[HISS] O vacancy near the SiO₂/Si₀.₇₅Ge₀.₂₅(110) interface, with Si₀.₇₅Ge₀.₂₅ strained to Si, 2-coordinated site (all Si) in amorphous SiO₂, 5.1 Å away from interface 1 (remark: one site in one model; a metastable level in HSE06; the carrier is trapped on other atoms nearby; its rebonding leaves an atom further out short of a bond; the defect moves or rebonds away from this site; not converged with the cell's size; the same calculation in HSE06 missed its lab check): thermodynamic charge transition level ε(+2/+1) referenced to the Si₀.₇₅Ge₀.₂₅ valence band maximum = 0.13 eV
[HISS] Fe on Si's site near the interface of pseudomorphic Si0.75Ge0.25 on Si(001), 2.1 Å into the Si0.75Ge0.25 from interface 1, at a site bonded to 4 Si (remark: one site in one model; one charge is only metastable): thermodynamic charge transition level ε(+1/0) referenced to the Si₀.₇₅Ge₀.₂₅ valence band maximum = -0.04 eV